Calculated properties

* RhLaSb₂ in P4/nmm: HSE06 calculated band gap 0.00 eV
* NbMo4 in Fmmm, (010) surface, 9.0 Å film: HISS calculated band gap 0.00 eV
* AlCu₃Ag₄ in R3m: SG4 calculated band gap 0.00 eV
* YSr₂SbO₆ (010) surface in P2₁/c, 8.8 Å film: HSE06 calculated band gap 3.87 eV
* Ti5Ru4Al in P4/mmm, (110) surface, 8.7 Å film: r2SCAN calculated band gap 0.00 eV
* CuY₂La (110) surface in P4/mmm, 7.4 Å film: PBEsol calculated band gap 0.00 eV
* Pt₃Ni₂Pd₄ in Fmm2: LDA calculated band gap 0.00 eV
* AgLaF₄ (101) surface in P4/mmm, 9.9 Å film: SG4 calculated band gap 2.78 eV
* Zr4RhGa in I422, (100) surface, 16.6 Å film: HSE06 calculated band gap 0.00 eV
* In₂CuNiPd (112̄0) surface in P3m1, 4.3 Å film: HSE06 calculated band gap 0.00 eV
* Na3Ba3Sb2Bi in P-62m: PBEsol calculated band gap 0.67 eV
* SnGa₂ZnSr (100) surface in Imm2, 4.5 Å film: HSE06 calculated band gap 0.00 eV